{"compound": "InAlNSb", "space_group": "Pm, no. 6", "system": "biaxially strained by -0.8% in the (001) plane", "method": "PBE+D3(BJ)", "volume [Å³/atom]": 20.0}